Task: estimate the rev-vdW-DF2 result for SiHOC(CF$_{3}$)(CHC(CF$_{3}$)(O))* on Cu(111) (remark: this method missed its lab check).
Answer: formation energy relative to H$_{2}$O(g), CH$_{4}$(g), SiH$_{4}$(g), HF(g) and H$_{2}$(g) 8.87 eV